First-principles data

At the GGA-PBEsol level, IrAl (CsCl prototype), Σ3 (111)[1-10] symmetric tilt grain boundary, Cu on Ir site (areal solute density 1/0.62 nm⁻²) (remark: not checked against measurements) shows a ΔE_seg for the lowest-energy segregation site, bulk IrAl substitutional reference (negative = attractive) of -0.52 eV.
At the r²SCAN+rVV10 level, an unsupported 2-cation-layer HfO₂ (010) slab cleaved from the antipolar Pbca phase (hkl relative to a 10.0 Å × 5.2 Å × 5.0 Å cell, unpassivated) (remark: not checked against measurements; the film left that phase as it relaxed, and what it became depends on the search) shows a surface excess energy per unit area relative to the parent crystal, averaged over both sides of 1.713 J m⁻², a ΔE vs. bulk monoclinic (P21/c) of 1368.5 meV per cation and a magnitude of the vacuum-level step across the film of 0.00 eV.
At the DD-r²SCAN level, interstitial B in zinc-blende SiGe in F-43m (an ordered alloy, net spin 0 μB at charge +1 and 1 μB at charge 0, in a metastable form at charge 0) (remark: one charge is never the lowest (negative U)) shows a ΔQ (+1/0) of 5.87 amu^½ Å and a max. atomic displacement, +1/0 of 0.56 Å.
According to r²SCAN, the N self-interstitial in wurtzite GaN (q = -1) (remark: such values missed their lab check) has a N 1s binding energy shift relative to defect-free bulk in the initial-state approximation (single atom 0.0 Å from the defect centre) of -1.20 eV, a N 1s binding energy shift relative to defect-free bulk in the initial-state approximation (single atom 1.4 Å from the defect centre) of -1.46 eV, a ΔEB(N 1s) relative to the perfect crystal (initial state, mean of 2 atoms 2.7 Å from the defect centre) of -0.81 eV, a ΔEB(N 1s) relative to the perfect crystal (initial state, mean of 3 atoms 3.0 Å from the defect centre) of -0.43 eV, a ΔEB(N 1s) relative to the perfect crystal (initial state, mean of 2 atoms 3.3 Å from the defect centre) of -0.21 eV and a N 1s binding energy shift relative to defect-free bulk in the initial-state approximation (single atom 3.7 Å from the defect centre) of -0.36 eV.
According to r²SCAN+SOC, In₄RhCa in Pmma, No. 51 (relaxed using the r2SCAN functional, b the shortest axis and a the longest) has a product of bulk resistivity and electron mean free path for current along a, with constant mean free path of 43.7 ×10⁻¹⁶ Ω m², a ρ₀λ product along b (constant mean free path approximation) of 20.2 ×10⁻¹⁶ Ω m², a c-axis ρ₀λ figure of merit in the constant-mean-free-path approximation of 36.2 ×10⁻¹⁶ Ω m² and a ρ·λ (constant-MFP model, with ρ taken as 3/Tr σ) of 30.0 ×10⁻¹⁶ Ω m².
At the LAK on r²SCAN geometries level, an O atom (bonded to 2 Ga and 1 Zn; 3.08 Å from the defect) at an O vacancy holding one H (charge +1; as H on metal; the missing O was bonded to 2 In and 1 Ga; nearest metals Ga at 1.8 Å, In at 2.1 Å, In at 2.2 Å, Ga at 3.1 Å and Ga at 3.2 Å) in In-Ga-Zn oxide (amorphous, 1:3:2 metal atomic ratio) (remark: such values missed their lab check; a learned potential made the glass) shows a C_Q(¹⁷O) of 5.53 MHz.
At the GGA-PBEsol level, N replacing O in rocksalt MgO (charge-neutral, 1 unpaired spin) (remark: sensitive to a small gap between the defect's levels) shows a minimum principal value of the onsite force-constant tensor Φii of the nitrogen atom of 11.8 eV/Å², a N self-force constant in the principal direction of intermediate stiffness of 13.7 eV/Å² and an on-site force constant of N along the stiffest direction of 14.0 eV/Å².
According to rev-vdW-DF2 on r²SCAN+rVV10 geometries, one Ar atom in non-crystalline SiOCN with 11 atom % H (represented by Si₄₀O₄₀N₁₈C₁₀H₁₄) (site of lowest insertion energy in one supercell, nearest atom of the unperturbed glass 2.87 Å from its center, tightest contact Ar–H 2.86 Å) (remark: not checked against measurements; the glass is a bond-switching model) has an insertion energy (from the gas phase, negative when bound) of -0.23 eV.
At the GGA-PBEsol level, polar Pca2₁ Hf₀.₅Zr₀.₅O₂ containing Ga on 6.25% of cation sites together with compensating O-site vacancies on 1.56% of O sites (biaxially strained (0%) (111) film, one Hf₁₅Zr₁₅Ga₂O₆₃ special quasi-random supercell, monodomain state, direction 1 the long axis and direction 3 the polar axis, with P measured from fluorite) (remark: not checked against measurements) shows an e33 of -1.23 C m⁻², an e31 of -1.37 C m⁻², an e32 of -1.54 C m⁻², an e15 of -0.24 C m⁻² and an e24 of 0.91 C m⁻².
At the r²SCAN+SOC level, SnCuZr in Pnma, No. 62 (r2SCAN-relaxed structure, b < a < c) shows a ballistic-limit conductance per cross-sectional area, current crossing the (111) plane of 0.339 ×10¹⁵ S/m².
At the r²SCAN+rVV10 level, SiHMe3 adsorbed on bare bixbyite In2O3(111) (coverage 0.56 per nm², intact) (remark: at best metastable, as a reacted form is lower in r2SCAN+rVV10) shows a net charge of the adsorbed species by Bader partitioning of 0.03 e and a VL shift upon adsorption of -0.42 eV.
At the HSE06 ΔSCF on r²SCAN+rVV10 geometries level, a surface In atom (bonded to 4 O; 4.2 Å below the adsorbate-free surface's top heavy atom) beside reacted F2 (split into F (on Ga and Zn) and F (on Zn)) on bare a-InGaZnO₄ (surface coverage 0.86 nm⁻²) (remark: its lab check passed, but had no case like this; one small patch, and a learned potential made the glass; other products may be lower) shows an In 3d5/2 core-level shift with respect to the substrate line of 0.29 eV.
At the PBE0-D3(BJ)/SMD//B3LYP-D4 level, the etch reaction of SiH(SiH₃)₂-SiH₃ with NH₄⁺/F⁻ (silicon cluster model, Si-Si bond breaking, aqueous) (reactants plus 3 explicit H2O, preformed etchant complex conc. 1 M, associative mechanism, alt. to lowest path found) (remark: this method missed its lab check; rough, as a constrained structure stands in for a saddle) shows a Δ‡G at 25 °C (greatest increase from the reactants or any preceding local minimum) of 129.7 kJ mol⁻¹.
According to r²SCAN+rVV10, one Mn atom on free-standing pristine hexagonal bilayer SiO2 (where it lands) (remark: this method missed its lab check) has a magnitude of z relative to the sheet midplane of 5.13 Å.
According to RPBE//rev-vdW-DF2, CH₂CHCHC* → CHCHCHC* + H* on the Si-terminated C54-TiSi₂(111) surface (remark: the surface itself rearranges) has an activation energy (Ea) relative to the adsorbed reactant state of 0.99 eV.
According to r²SCAN+rVV10, AsH₃ on H-terminated 4H-SiC(0001), all top-layer Si dangling bonds capped by H (undissociated, 1.02 molecules/nm²) has a deformation energy of the substrate of 0.00 eV, an E(adsorbate in adsorbed geometry) − E(relaxed free adsorbate) of 0.00 eV, an adsorbate-slab interaction energy, excluding deformation energies of -0.13 eV, a ΔEc,nl on adsorption (nonlocal dispersion term) of -0.11 eV, a change in zero-point energy upon adsorption of 0.02 eV and a top harmonic vibrational wavenumber of the adsorbate of 2199 1/cm.
At the r²SCAN level, Pb₃La₅As in P6₃/mcm, No. 193 shows a lattice constant a of 9.682 Å and a c lattice constant of 7.416 Å.
At the r²SCAN-D4/SMD//B3LYP-D4 level, Al–N bond cleavage in Al(OH)₂(H₂O)-NHAl(OH)₂(H₂O) (AlN cluster model) by HF₂⁻ and NH₄⁺ in aqueous solution (3 extra explicit H2O, [preassociated etchant] = 1 M, via initial coordination of the entering group to the metal) (remark: this method missed its lab check; includes the metal's uptake of water; the metal may hold too few waters; forms with a further bridge, which can be much lower, were left out) shows a Gibbs energy ΔG of the post-reactive complex relative to the reactants at infinite separation (25 °C) of -106.3 kJ mol⁻¹.
At the optB88-vdW//rev-vdW-DF2 level, the surface reaction SiH₃Br_ads → SiH₂Br_ads + H_ads on single-crystal Mo(111) (remark: not checked against measurements) shows a reaction energy with each species adsorbed separately of -0.70 eV.
According to HSE06 on r²SCAN geometries, a Zn atom (bonded to 4 O; 3.27 Å from the defect) at interstitial H (charge -1; as a hydroxyl; nearest metals In at 2.3 Å, Zn at 2.4 Å, Zn at 2.6 Å, In at 2.7 Å and Zn at 2.7 Å) in amorphous In-Zn-O with In:Zn = 1:3 (remark: such values missed their lab check; a learned potential made the glass; it may ionize in a larger cell; metals trap two of the electrons, and in HSE06 such forms are almost never as stable as charge +1) has a ⁶⁷Zn C_Q of -15.1 MHz.
According to LAK on r²SCAN geometries, a Zn atom (bonded to 4 O; 2.43 Å from the defect) at an O vacancy (charge +2; the missing O was bonded to 1 In and 3 Zn; nearest metals Zn at 2.4 Å, Zn at 2.4 Å, Zn at 2.4 Å, In at 2.6 Å and Zn at 3.1 Å) in In-Ga-Zn oxide (amorphous, 1:1:4 metal atomic ratio) (remark: such values missed their lab check; a learned potential made the glass; includes a lasting rearrangement of the glass) has a ⁶⁷Zn C_Q of 18.4 MHz.
According to RPBE ΔSCF on r²SCAN+rVV10 geometries, a surface Ni atom (bonded to 4 Si, and to C of the adsorbate; 0.2 Å above the adsorbate-free surface's top heavy atom) beside intact adsorbed Mo(CO)6 on bare (010) surface of NiSi (space group Pnma, b < a and b < c) (surface coverage 0.89 nm⁻²) (remark: its lab check passed, but had no case like this; the thin slab distorts; the surface is metastable, as it has a lower form; its calibration, in a metal, may not carry over; at best metastable, as a reacted form is lower; a bond of the surface opens) has a BE(Ni 2p3/2) relative to the Fermi edge with single-line experimental calibration of 853.64 eV.
According to RPBE-D3(0) on r²SCAN+rVV10 geometries, one Kr atom on free-standing monolayer h-BN with a six-atom hole (one ring) whose 6 rim atoms each carry one H (remark: r2SCAN+rVV10 missed its lab check on the few such cases measured; partly strain, at r2SCAN+rVV10's lattice constant) has a permeation transition-state energy relative to the gas phase of 1.87 eV and an energy difference between the permeation transition state and the physisorbed state of 1.99 eV.
According to r²SCAN+rVV10, NO adsorbed on a bare NiAl(110) slab (undissociated, 1.08 molecules/nm²) has a net charge of the adsorbed species by Bader partitioning of -1.92 e, a ΔΦ of 0.09 eV and an absolute Hirshfeld spin moment of the adsorbate of 0.00 Bohr magnetons.